First-principles data

Crystal; Case; Method; Remark; 2D density of O(film)···W(electrode) close contacts [per nm²]; Minimum d(O–W) across the interface (film O, electrode W) [Å]; Mean separation of film O and electrode W atoms in contact across the interface [Å]; 2D density of Hf(film)···W(electrode) close contacts [per nm²]; Minimum d(Hf–W) across the interface (film Hf, electrode W) [Å]; Mean separation of film Hf and electrode W atoms in contact across the interface [Å]
(001)-oriented polar orthorhombic Hf0.5Zr0.5O2 (space group Pca2_1) between short-circuited (110)-oriented tungsten electrodes; 8 cation planes thick, ordered alloy, at +1% biaxial strain, bcc W strained to fit the film, abrupt single-domain model, polarization counted from cubic fluorite, at the interface that the polarization points away from; r2SCAN+rVV10; not checked against measurements; 18.6; 2.06; 2.17; 14.8; 2.94; 3.52